First-principles data

- BaPt (space group Pm-3m), (110) facet: DFT (PBE) work function φ 3.0 eV
- Hf$_{5}$Pt$_{4}$Bi (space group Pmmn), (001) facet: r²SCAN+rVV10 work function φ 4.1 eV